First-principles data

Q: What does DFT-LDA give for Pb2SnSeTe2 (space group Imm2)?
A: The average volume per atom is 29.9 Å³/atom.